Simulation summary

With LAK on r²SCAN geometries, we obtain for GaAlAs2 (P-4m2) containing 1.4×10²¹ Mg atoms/cm³ in place of 12.5% of the Al atoms (ordered alloy, neutral dopants in a periodic supercell, undoped r2SCAN lattice parameters, without SOC) (remark: the same calculation in HSE06 missed its lab check) a doping-induced increase in optical bandgap of 0.220 eV, a m*_opt (holes) of 0.566 mₑ and a bare free-carrier plasmon energy of 1.83 eV.
With TASK on r²SCAN geometries, we obtain for InGaZnO4 (R3m) with Ta on 11.1% of the Zn sites (1.4×10²¹ cm⁻³) (crystal with Ga and Zn in separate layers, periodic array of neutral dopants, at the undoped r2SCAN lattice, site symmetry m, no spin-orbit coupling) (remark: the same calculation in HSE06 missed its lab check; another form is close in energy, and other methods may prefer it) an increase in the optical gap ΔE_g,opt (undoped host, rigid bands, equal electron density) of 1.798 eV, a m*_opt (undoped host, rigid bands, same electron concentration) of 0.639 mₑ and a ħω_p (unscreened, undoped host in the RBA, equal electron density) of 2.43 eV.
Calculations on CdTe (F-43m) with Sb on 6.25% of the Te sites (9.0×10²⁰ cm⁻³) (periodic array of neutral dopants, at the undoped r2SCAN+rVV10 lattice, no spin-orbit coupling) with r²SCAN (remark: the same calculation in HSE06 missed its lab check) yield a doping-induced increase in optical bandgap of 0.230 eV.
Calculations on Zn-substituted Ge (Fd-3m, dopant site fraction 3.12%, dopant density 1.4×10²¹ cm⁻³) (non-SOC calculation, ordered array of neutral impurities, host at its undoped r2SCAN lattice constants, conduction band edge defined at L) with LAK on r²SCAN geometries (remark: the same calculation in HSE06 missed its lab check) yield a ΔE_BM (pristine host, rigid-band model, equal hole density) of 1.239 eV, an optical effective mass m*_opt (undoped host, rigid bands, same hole concentration) of 0.372 mₑ and an unscreened plasma frequency ħω_p (rigid-band model of the undoped host, same hole density) of 3.18 eV.